DFT results

| crystal | symmetry | case | method | remark | result |
|---|---|---|---|---|---|
| 4H-silicon carbide | - | Mg-for-C substitution, polytype 4H, site C(k), defect charge +4, Mg relaxed off-site (akin to interstitial + adjacent vacancy), defect density 1e20 cm^-3, scattering by free carriers excluded, direction-averaged | PBEsol (partly with r²SCAN force constants) + T-matrix and Boltzmann transport | the same calculation in r2SCAN missed its lab check on dopants that give free carriers; the defect's scattering is probably a little low; from a small supercell, whose images affect the defect strongly; rough, as an atom is too loosely held to be harmonic | lattice thermal conductivity κL at 300 K including only the force-constant perturbation of the defect 137 W/mK |
| hexagonal gallium nitride | - | Se-for-N substitution, +1 charge state, 1 × 10²⁰ defects per cm³, excluding phonon scattering by free carriers | HSE06 (partly with r²SCAN force constants) + T-matrix and Boltzmann transport | the same calculation in r2SCAN missed its lab check on dopants that give free carriers; the defect's scattering is probably a little low | κL (⊥ c, 300 K) 124 W/mK; c-axis lattice thermal conductivity κL at 300 K 122 W/mK |
| diamond cubic Si | Fd-3m | F on Si's site, charge +1, F relaxed off the site, no free-carrier scattering, 1e20 defects/cm³ | HSE06 (partly with r²SCAN force constants) + T-matrix and Boltzmann transport | the same calculation in r2SCAN missed its lab check on dopants that give free carriers; from a small supercell, whose images affect the defect strongly; rough, as an atom is too loosely held to be harmonic; rough, as it relaxed to another structure than r2SCAN's; that move may be an artifact of one k-point; rough, as its distortion may be an artifact of one k-point | κL (300 K, defect mass perturbation only) 166 W/mK; lattice thermal conductivity κL at 300 K including only the force-constant perturbation of the defect 31.2 W/mK |
| magnesium oxide | Fm-3m | F-for-O substitution, +1 charge state, 1 × 10²⁰ defects per cm³, excluding phonon scattering by free carriers | r²SCAN + T-matrix and Boltzmann transport | this method missed its lab check on dopants that give free carriers | κL (300 K, defect mass perturbation only) 53.6 W/mK |
| B4 zinc oxide | - | Ti-for-Zn substitution, direction-averaged, q = +2, n_def = 1e20 cm⁻³, carrier-phonon scattering not included | HSE06 (partly with r²SCAN force constants) + T-matrix and Boltzmann transport | the same calculation in r2SCAN missed its lab check on dopants that give free carriers; the defect's scattering is probably a little low | kL (T = 300 K, boundary scattering length 20 nm) 9.19 W/mK; kL (T = 300 K, boundary scattering length 100 nm) 17.3 W/mK; kL (T = 300 K, boundary scattering length 1000 nm) 29.3 W/mK |
| β-gallium oxide | - | Ni-for-Ga substitution, octahedral Ga site, charge -1, 2 unpaired electrons, no free-carrier scattering, 1e20 defects/cm³, averaged over directions | r²SCAN + T-matrix and Boltzmann transport | this method missed its lab check on dopants that give free carriers; the defect's scattering is probably a little low; leaves out scattering by the defect's spin or reorientation | kL (T = 300 K, boundary scattering length 20 nm) 5.97 W/mK; kL (T = 300 K, boundary scattering length 100 nm) 9.86 W/mK; kL (T = 300 K, boundary scattering length 1000 nm) 15.0 W/mK |
| zinc-blende indium arsenide | F-43m | Ti-for-In substitution, +1 charge state, 1 × 10²⁰ defects per cm³, excluding phonon scattering by free carriers | r²SCAN + T-matrix and Boltzmann transport | this method missed its lab check on dopants that give free carriers; the defect's scattering is probably a little low; the host's gap nearly or wholly closes in this functional | kL (T = 300 K, boundary scattering length 20 nm) 2.81 W/mK; kL (T = 300 K, boundary scattering length 100 nm) 5.67 W/mK; kL (T = 300 K, boundary scattering length 1000 nm) 10.6 W/mK |
| cubic diamond (carbon) | - | substitutional Zn, defects of charge -2, ignoring scattering from mobile carriers | HSE06 (partly with r²SCAN force constants) + T-matrix and Boltzmann transport | the same calculation in r2SCAN missed its lab check on dopants that give free carriers; rough, as it's largely extrapolated to long waves; from a small supercell, whose images affect the defect strongly | κL at 300 K with 1 × 10²¹ defects/cm³ 191 W/mK |